When AlBNSb in Cm (-0.75% uniaxial strain along [010]) is calculated with SevenNet-0 (machine-learned potential), the atomic volume is 16 A^3/atom.

We ran DFT (PBE) on Sr3Hg in Fm-3m (on the lattice of Sr3In) and found that its avg. NN distance r_NN is 3.750 Å and its avg. NN distance at the Hg site (8 neighbors) is 3.750 Å.